At the DFT-r2SCAN level, ordered Nb2WSi1.5Ge0.5 (space group Cm, monoclinic) shows a volume of 15.5 Å³/atom.

At the SOGGA level, In3Ti5 (space group P6_3/mcm, hexagonal) shows a volume of 18.5 Å³/atom.